Calculated properties

optB88-vdW run on Ruddlesden-Popper dibarium stannate, +4.5% shear strain between [001] and [100] (remark: without LO-TO splitting) finished: highest phonon wavenumber at q = 0 (without LO–TO splitting) = 590 cm^-1
PET-OMat-S (machine-learned potential) run on orthorhombic HgSnBiP (I212121) (remark: without LO-TO splitting) finished: highest phonon wavenumber at q = 0 (without LO–TO splitting) = 276 cm^-1
PBEsol run on tetragonal SrCa2LaNi (P4/mmm), -0.75% biaxial strain in the (100) plane (remark: without LO-TO splitting) finished: highest phonon wavenumber at q = 0 (without LO–TO splitting) = 202 cm^-1
PBEsol run on RbOsF6 (R-3), on the lattice of KOsF6 (remark: without LO-TO splitting) finished: highest phonon wavenumber at q = 0 (without LO–TO splitting) = 670 cm^-1
r²SCAN run on NbAg4 (I4/m), -1% biaxial strain in the (001) plane (remark: without LO-TO splitting) finished: highest phonon wavenumber at q = 0 (without LO–TO splitting) = 184 cm^-1
PET-OMat-S (machine-learned potential) run on tetragonal Ag4Mg2InGa (P4/mmm) (remark: without LO-TO splitting) finished: highest phonon wavenumber at q = 0 (without LO–TO splitting) = 223 cm^-1
HSE06 run on ScTiCu4In2 (P4/mmm) (remark: without LO-TO splitting) finished: highest phonon wavenumber at q = 0 (without LO–TO splitting) = 248 cm^-1
MACE-MPA-0 (machine-learned potential) run on monoclinic KLaSn2O6 (C2/m) (remark: without LO-TO splitting) finished: highest phonon wavenumber at q = 0 (without LO–TO splitting) = 685 cm^-1
PBEsol run on CdGa2O4 (P-42m) (remark: without LO-TO splitting) finished: highest phonon wavenumber at q = 0 (without LO–TO splitting) = 658 cm^-1
SG4 run on CdZnSSe (Pmm2) (remark: without LO-TO splitting) finished: highest phonon wavenumber at q = 0 (without LO–TO splitting) = 270 cm^-1
PET-OMAD-S (machine-learned potential) run on cubic AuBC4N4 (P-43m) (remark: without LO-TO splitting) finished: highest phonon wavenumber at q = 0 (without LO–TO splitting) = 2271 cm^-1
LDA run on cubic TiNi2In (Fm-3m) (remark: without LO-TO splitting) finished: highest phonon wavenumber at q = 0 (without LO–TO splitting) = 227 cm^-1
r²SCAN run on rhombohedral Al4PAs2Sb (R3m), at 1.5 GPa (remark: without LO-TO splitting) finished: highest phonon wavenumber at q = 0 (without LO–TO splitting) = 442 cm^-1
PBEsol run on cubic CdHg3S4 (P-43m), on the lattice of MgHg3S4 (remark: without LO-TO splitting) finished: highest phonon wavenumber at q = 0 (without LO–TO splitting) = 287 cm^-1
r²SCAN run on orthorhombic KZrF5 (Immm) (remark: without LO-TO splitting) finished: highest phonon wavenumber at q = 0 (without LO–TO splitting) = 598 cm^-1
r²SCAN run on rhombohedral MgBi2HfO6 (R3) (remark: without LO-TO splitting) finished: highest phonon wavenumber at q = 0 (without LO–TO splitting) = 696 cm^-1